Calculated properties

Within r2SCAN meta-GGA, BaLaO<sub>2</sub> (P2<sub>1</sub>/m, No. 11) is found to have an average volume per atom of 22.8 A^3/atom.